Simulation summary

r²SCAN run on cadmium orthoarsenate (Cd₃(AsO₄)₂) (space group P2₁/c, No. 14) finished: average partial charge on cadmium by Bader partitioning = 1.40 e, average partial charge on arsenic by Bader partitioning = 2.81 e, average partial charge on oxygen by Bader partitioning = -1.23 e
r²SCAN run on TaMgCa₂O₆ (space group P2₁/c, No. 14) finished: average partial charge on calcium by Bader partitioning = 1.61 e, average partial charge on magnesium by Bader partitioning = 1.76 e, average partial charge on tantalum by Bader partitioning = 2.98 e, average partial charge on oxygen by Bader partitioning = -1.33 e